PbZrO3 (space group Amm2)
functional: DFT (PBEsol)
energy of formation: -2.57 eV per atom

CoPd3 (space group P4/mmm)
functional: DFT (PBEsol)
density: 11.34 g/cm³
mean distance to the nearest neighbour: 2.604 Å
lattice constant a: 3.138 Å
lattice constant c: 5.624 Å
mean distance from the Pd site to its 10 nearest neighbours: 2.677 Å